compound; symmetry; theory; remark; electron effective mass [m_e]
InGa3TeSe2S; Cm; r²SCAN+D3(BJ); -; 0.20
Ba₃Sc₂WO₉; #164; vdW-DF3-opt1; -; 0.76
Cd₄STe₃; #31; optPBE-vdW; -; 0.06
MgCdZn3Te5; Imm2; rSCAN; -; 0.12
lanthanum oxytelluride; #164; PBEsol+SOC; -; 0.69
LiAuP₂; #12; r²SCAN+rVV10; -; 0.21
Ag₂LuBiTe₄; #10; HLE16; -; 0.19
SrPbMg2O2S2; P3m1; r²SCAN+rVV10; -; 0.40
cesium hexachloroniobate(V); #166; SCAN+rVV10; -; 1.04
MgHgZn2Se4; P3m1; DFT-LDA; -; 0.05
SrCaCdAsP; Cmc21; vdW-DF-cx; doubtful; 0.35
InGaAl₃Sb₅; #44; DFT (PBEsol); -; 0.06
Cu₃PSSe₃; #8; TASK; -; 0.42
Y₃CuO₆; #2; MGGAC; -; 2.11
Sr₂SbI; #166; HSE06 hybrid DFT; -; 0.39
YGaAl₂N₄; #25; HSE06 hybrid DFT; -; 0.53